We ran PBE0 on a neutral N vacancy defect (Vac_N) (site 6 of 8) in Ge₃Si₃N₈ (Cc) (periodic cell with 28 atoms) and found that its theoretical gap between filled and empty levels is 2.049 eV, its net spin moment of the cell is 1 μB and its largest spin moment on one atom is 0.182 μB.
When In₃PSb₂ (P3m1) is calculated with DFT (LDA), the theoretical gap between filled and empty levels is 0.000 eV.
When a neutral W vacancy defect (Vac_W) (site 3 of 4) in W₂SSe₃ (Pmm2) (periodic cell with 24 atoms) is calculated with r2SCAN+rVV10 (remark: doubtful: the moment doesn't fit the electron count, so bands are partly filled on this k-mesh), the theoretical gap between filled and empty levels is 0.000 eV.
When BaInSb (Pnma) is calculated with PBE0 (remark: doubtful), the theoretical gap between filled and empty levels is 0.157 eV.